Calculated properties

When the etch step (*Si)GeF3 → *SiF + GeF2(g) (GeF2 leaving) on (111)-oriented silicon in which every top surface atom carries one H atom (supercell cross-section 1.15 nm²) is calculated with r2SCAN+rVV10 (remark: its k-points omit Γ, so the gap may be too wide), the lowest unoccupied energy level of the slab relative to vacuum after the reaction step and removal of any gaseous product is -3.83 eV.